DFT results

Crystal  System  Functional  Remark  Result
SiH(NMe2)3 adsorbed on bare Co(0001)  coverage 1.19 per nm², intact  r2SCAN+rVV10  at best metastable, as a reacted form is lower in r2SCAN+rVV10  d_min(H_ads-Co_surf) 1.68 angstrom; largest Δd(Si-H) on adsorption 0.113 angstrom; largest Δd(Si-N) on adsorption -0.020 angstrom; largest Δd(C-H) on adsorption 0.014 angstrom
Co(iPr-dad)2 adsorbed on Co/Si-terminated CoSi(100)  iPr-dad: 1,4-diisopropyl-1,4-diazabutadiene  rev-vdW-DF2  an adsorbed state has a lower form, perhaps behind a barrier  d_min(H–Co), adsorbate H to surface Co 1.82 angstrom; d_min(N–Si), adsorbate N to surface Si 2.05 angstrom; d_min(C–Co), adsorbate C to surface Co 2.03 angstrom; longest intra-adsorbate C-C bond length 1.53 angstrom; largest Co-N bond length inside the adsorbate 1.97 angstrom; largest C-N bond length inside the adsorbate 1.50 angstrom
H2 on Co/Si-terminated CoSi2(110)  -  rev-vdW-DF2  -  d_min(H–Co), adsorbate H to surface Co 1.65 angstrom; H–H bond distance in the adsorbate 0.86 angstrom